Calculated properties

formula, symmetry, system, theory, surface energy [J/m²]
(0 1 0) WVO4 surface, "Cmmm, orthorhombic", 10.3 Å slab, PET-OMat-S (machine-learned potential), 0.87